Task: estimate the RPA@PBEsol//r2SCAN+rVV10 result for HBr adsorbed on α-quartz SiO2(0001) with 9.7 geminal silanols per nm² (coverage 0.70 per nm², intact) (remark: not checked against measurements).
Answer: adsorption energy, defined as E(adsorbate/surface) − E(surface) − E(free adsorbate) -0.16 eV